Calculated properties

formula & space group & case & functional & remark & result \\
\hline
TiTc2 & I4/mmm & (110) surface, sites: 1 & RPA, on RPBE's structures & - & adsorption energy of OH in the RPA -1.29 eV; adsorption energy of CH in the RPA 0.06 eV; adsorption energy of OH less that of CH in the RPA -1.34 eV \\
LaHg2Bi & P4/mmm & (111) surface & RPA, on RPBE's structures & relaxed again to a volume 9% larger than its try's & adsorption energy of OH in the RPA -0.90 eV \\